Simulation summary

- TiWSi [Pnma, #62], neutral Ti vacancy defect (Vac_Ti), relative to the pure elements, supercell of 24 atoms: HSE06 (remark: doubtful: it includes the strain energy of another functional's geometry) defect formation energy 3.93 eV
- Ni2Zn3Sn2 [P6_3/mmc, #194], neutral Zn vacancy defect (Vac_Zn) (9-fold site), 42-atom simulation cell: r2SCAN mean outward shift of the defect site's first shell of neighbours -0.072 Å, largest shift of a host atom 0.075 Å
- NaGeP [P6_3mc, #186], (11-20) surface, slab thickness = 7.2 Å: HISS electron affinity 2.89 eV
- Ca2Al2SiGeO8F2 [C2, #5]: SevenNet-l3i5 (machine-learned potential) transverse speed of sound in a polycrystal 4.268 km/s, elastic Debye temperature 625.6 K
- In2AlN3 [P3m1]: mBJ calculated widest gap near the Fermi level 1.324 eV, calculated gap between filled and empty levels 1.324 eV
- monoclinic silver carbonate, Ga at the Ag position (Ga_Ag), 1 out of 12: PBEsol substitution energy -1.29 eV
- BaGa2B2O7 [Cmcm, #63], neutral B vacancy defect (Vac_B), relative to the pure elements, supercell of 24 atoms: BLYP (remark: doubtful: it includes the strain energy of another functional's geometry) defect formation energy 10.30 eV
- Lu2Zr2O7 [C2/m, #12], (110) surface, slab thickness = 10.9 Å: r2SCAN+D3(BJ)-ATM electron affinity 2.84 eV
- Au2PdSn [I-4m2], Ag substituting for Pd, 1 in 8: PBEsol substitution energy 0.53 eV
- ordered Hf0.6Ti0.4S2 [C2/m, #12], 2D sheet, thickness 1 layer: LDA calculated smallest direct gap 0.430 eV
- La2PdPtGa4Al8 [I4/mmm, #139]: HSE06 density of states within about 0.4 eV of the Fermi level 0.180 states/eV per atom, highest zone-centre vibration of the computed cell 356.1 cm⁻¹, energy of mixing from LaPdGa2Al4 and LaPtGa2Al4 in the P4/mmm structure 1.927 meV/atom
- trititanium aluminide (Ti3Al) [I4/mmm, #139]: LDA calculated band gap 0.00 eV [measured: Ti3Al (P63/mmc): band gap 0 eV (metallic, no gap)]
- Ca2CdAsBi [Cmc2_1, #36], (100) surface, slab thickness = 4.5 Å: PBEsol calculated smallest direct gap 0.204 eV
- K2SnSeTe [P2_1/m, #11], Bi at the Te position (Bi_Te), Bi doping level: 25%: PBEsol+D3 (remark: doubtful: the moment doesn't fit the electron count, so bands are partly filled on this k-mesh) net spin moment of the cell 0.512 μB, largest spin moment on one atom 0.115 μB
- B19 TiAu martensite, (100) surface, slab thickness = 13.8 Å: r2SCAN net moment 0.66 μB per atom
- Mg2Cd3S3Se2 [R3m, #160]: PBEsol (remark: without LO-TO splitting) top optical phonon 354 cm⁻¹